With optB86b-vdW, we obtain for Bi2Te3·4H2O (space group Cm) a density of 4.92 g/cm³ and an energy above competing phases of 24 meV/atom.

Calculations on TiTaC2 (space group I41/amd, tetragonal) with DFT (r2SCAN) yield a density of 9.86 g/cm³, an energy above competing phases of -3 meV/atom, a cohesive energy of 7.87 eV/atom and a states at Fermi level of 0.27 per eV per atom.

Calculations on Tl3AsTe3 (space group P213) with r2SCAN+rVV10 yield a density of 7.62 g/cm³, an energy above competing phases of 3 meV/atom and a cohesive energy of 2.75 eV/atom.

Calculations on BeAl2Se4 (space group Pmn21) with r2SCAN+rVV10 yield a density of 4.02 g/cm³, an energy above competing phases of 5 meV/atom and a cohesive energy of 4.15 eV/atom.